Calculated properties

compound	symmetry	theory	result	measured
AcCdSi	Imma	r2SCAN	shortest Si–Si distance 2.43 Å; distance between the nearest cadmium and silicon atoms 2.69 Å; distance between the nearest actinium and silicon atoms 3.36 Å	-
ZrAgGaAl	Pmmm	r2SCAN	average interband ε₂ between 800 and 2500 nm 20	-
Fe2SiO4	R-3	r2SCAN+U	C15 -3.2 GPa	-
HfHg3Se2F6	P-3m1	r2SCAN+SOC	r2SCAN Eg w/ SOC 3.76 eV	-
ZrTaSi (zirconium tantalum silicide)	I4/mmm	r2SCAN	V/N 18.1 A^3/atom	-
Gd2O3 (gadolinium oxide)	R-3c	r2SCAN	bulk modulus K 137 GPa	Gd2O3 (cubic C-type, Ia-3): bulk modulus = 118 GPa (Birch-Murnaghan fit with free pressure derivative 13.9, uncertainty 21 GPa, high-pressure XRD)
Co5V2O8(OH)4	C2/m	r2SCAN+U	mean atoms-in-molecules (AIM) charge on Co 1.45 e; mean atoms-in-molecules (AIM) charge on V 2.28 e; mean atoms-in-molecules (AIM) charge on O -1.18 e; mean atoms-in-molecules (AIM) charge on H 0.60 e	-
Na3Cd2PdO6	C2/m	r2SCAN	plasma frequency 1.24 eV; root-mean-square Fermi velocity 1.09 ×10⁵ m/s; interconnect figure of merit ρλ 37.2 ×10⁻¹⁶ Ω m²; smallest intraband plasma frequency 0.97 eV; largest intraband plasma frequency 1.41 eV; best-axis ρλ 29.0 ×10⁻¹⁶ Ω m²	-
Cu-Au-Ga compound Cu5Au4Ga	P-1	r2SCAN	mean atoms-in-molecules (AIM) charge on Cu 0.26 e; mean atoms-in-molecules (AIM) charge on Au -0.48 e; mean atoms-in-molecules (AIM) charge on Ga 0.63 e	-
Na3TaF8	C2/c	r2SCAN	electron effective mass m* along a direction tilted 15° from the reciprocal axis a* 12 m0; electron effective mass along the b axis 13 m0; me* (15° from [001]) 37 m0	-
Tl2Cu2MnBr6	C2/m	r2SCAN+U+rVV10	computed bandgap energy 2.08 eV	-
Nb-Au compound NbAu	Cmme	r2SCAN	unscreened plasma energy of the conduction electrons 6.35 eV; smallest principal value of unscreened ħω_p 5.04 eV; lowest plasmon frequency 13.02 eV; negative of the ratio of the real to the imaginary part of the permittivity at 633 nm 0.24; solar absorptance αs (opaque) 35 %; T_vis of a 10 nm film 21 %	-